Computed values

Zr₂CoGa₃ (P6₃/mmc, hexagonal), (10-10) face, 13.5 Å film
functional: HSE06 hybrid DFT
density of states within about 0.2 eV of the Fermi energy: 0.572 states/eV per atom

In₃GaPSb₃ (Cm, monoclinic), (010) face, 4.4 Å film
functional: HSE06 hybrid DFT
computed Eg^dir: 2.088 eV

Ba₂AuAg₃Sn₄ (P-4m2, tetragonal), indium-for-gold substitution (InAu), 1 in 4
functional: rMS-RPBEl
density of states within about 0.4 eV of the Fermi energy: 0.442 states/eV per atom

Y2PtAl (P4/mmm), neutral Pt-on-Al antisite, 32-atom cell
functional: r2SCAN+SOC
density of states within about 0.4 eV of the Fermi energy: 0.457 states/eV per atom